DFT results

Mo$_3$AsP$_2$ [R32]
functional: DFT-LDA
remark: doubtful: it includes the strain energy of another functional's geometry
ΔH$_{mix}$ relative to MoP (P$\bar{6}$m2) and MoAs (P$\bar{6}$m2): 17.69 meV atom⁻¹